Computed values

tetragonal Au$_{2}$In$_{2}$Mg$_{3}$ (space group I4/mmm); PBE; E$_{f}$ -0.37 eV/atom
rhombohedral AlB$_{2}$O$_{6}$Sc (space group R$\bar{3}$); r2SCAN; E$_{f}$ -3.12 eV/atom
Rb2HgPdCl6 (space group I4/m); r2SCAN+rVV10; E$_{f}$ -1.43 eV/atom
monoclinic CoFeP$_{3}$S (space group P2$_{1}$); r2SCAN; E$_{f}$ -0.48 eV/atom
trigonal Al$_{2}$BaHfO$_{8}$Sr$_{2}$ (space group P$\bar{3}$); HSE06; E$_{f}$ -3.18 eV/atom
RuB (space group Cmcm); r2SCAN; E$_{f}$ -0.25 eV/atom
triclinic CsMo$_{2}$RhTe$_{6}$ (space group P$\bar{1}$); r2SCAN+rVV10; E$_{f}$ -0.49 eV/atom
monoclinic AsHMnO$_{3}$ (space group Cc); BEEF-vdW; E$_{f}$ -1.22 eV/atom
rhombohedral CsLaS$_{2}$ (space group R$\bar{3}$m); r2SCAN+rVV10; E$_{f}$ -2.20 eV/atom
CoAs2O6 (space group P-31m); r2SCAN+U; E$_{f}$ -1.44 eV/atom
tetragonal CdO$_{4}$V$_{2}$ (space group I4$_{1}$/a); HSE06; E$_{f}$ -2.32 eV/atom
orthorhombic CuKMn$_{3}$Se$_{4}$ (space group Cmme); r2SCAN; E$_{f}$ -0.92 eV/atom